HISS+SOC predicts that a (010) slab of MgHg<sub>2</sub>SeTe<sub>2</sub> (Cm) (film thickness 4.5 Å) has an electron affinity of 3.41 eV. WC gives a (100) slab of Cd<sub>5</sub>STe<sub>4</sub> (Imm2) (film thickness 9.0 Å) an electron affinity of 3.96 eV. LDA predicts that a (001) slab of NaSO<sub>4</sub> (P-1) (film thickness 5.8 Å) has an electron affinity of 2.82 eV. HISS gives a nanosheet of Hf<sub>5</sub>S<sub>6</sub>Se<sub>4</sub> (C2/m) (1 monolayer) an electron affinity of 4.85 eV. HSE03 predicts that a (110) slab of wolframite-type ScTaO<sub>4</sub> (film thickness 7.3 Å) has an electron affinity of 2.77 eV. HSE06+D3 gives a nanosheet of Ge<sub>2</sub>PtS<sub>2</sub>Te<sub>2</sub> (C2/m) (3-layer stack) an electron affinity of 4.94 eV. r2SCAN gives a (110) slab of AcSCl (F-43m) (film thickness 12.3 Å) an electron affinity of 1.48 eV. MS0 predicts that a (110) slab of francium hafnium telluride (Fr<sub>4</sub>HfTe<sub>4</sub>) (I-42m) (film thickness 21.9 Å) has an electron affinity of 1.52 eV. r2SCAN+D3(BJ) predicts that a nanosheet of CdI2-type HfSe<sub>2</sub> (2-layer stack) has an electron affinity of 4.97 eV. r2SCAN+D3(BJ) predicts that a (110) slab of RbSiH<sub>3</sub> (P2<sub>1</sub>/m) (film thickness 14.0 Å) has an electron affinity of 1.73 eV. sX-LDA gives the (100) surface of Sr2CeO4 (Pbam) (6.1 Å film) an electron affinity of 2.88 eV. HSE06 gives a (11-20) slab of MgTlO<sub>6</sub>I (P312) (film thickness 5.2 Å) an electron affinity of 5.34 eV. r2SCAN+D3(BJ)-ATM predicts that a (010) slab of LiCNS (Pnma) (film thickness 9.1 Å) has an electron affinity of 2.12 eV. PBEsol predicts that the (110) surface of Ag2HgGeS2Se2 (Fmm2) (14.4 Å film) has an electron affinity of 5.34 eV. HSE06 predicts that a (11-20) slab of sodium lithium beryllium phosphide (NaLiBe<sub>2</sub>P<sub>2</sub>) (P-3m1) (film thickness 3.6 Å) has an electron affinity of 1.99 eV. MS0 gives a (100) slab of Tl<sub>3</sub>SeF (P2<sub>1</sub>/m) (film thickness 15.2 Å) an electron affinity of 3.02 eV. rev-vdW-DF2 predicts that a (100) slab of lead tin selenide (PbSnSe<sub>2</sub>) (P4/nmm) (film thickness 6.5 Å) has an electron affinity of 4.11 eV. r2SCAN gives a (100) slab of Mg<sub>2</sub>SnSiP<sub>4</sub> (I-4) (film thickness 8.7 Å) an electron affinity of 3.79 eV. HSE06 predicts that a nanosheet of SiC (R3m) (1 monolayer) has an electron affinity of 2.16 eV. Experimentally, SiC (6H, P63mc) has an electron affinity of 3.7 eV (300 K). PBEsol gives a (010) slab of Ca<sub>2</sub>CdAsBi (Cmc2<sub>1</sub>) (film thickness 8.1 Å) an electron affinity of 2.38 eV. r2SCAN gives Se incorporated on the Br sublattice (Se<sub>Br</sub>) (site 2 of 3) in a sheet of AuAlClBr<sub>3</sub> (substituted fraction x = 1/18) (remark: doubtful) an electron affinity of 5.92 eV. HSE06+D3(BJ) gives a nanosheet of UB<sub>2</sub>O<sub>6</sub> (C2/c) (1 monolayer) an electron affinity of 4.31 eV. vdW-DF gives the (100) surface of In2Al3P2As3 (C2) (18.2 Å film) an electron affinity of 3.24 eV. LDA gives the (110) surface of Na5Cl4Br (C2/m) (7.6 Å film) an electron affinity of 2.49 eV.